DFT results

## B4P3N in Imm2, +3% (010) biaxial strain
GFN1-xTB (tight binding) results
energy relative to the unstrained cell: 46.70 meV/atom
mean in-plane stress, positive in tension: 16.46 GPa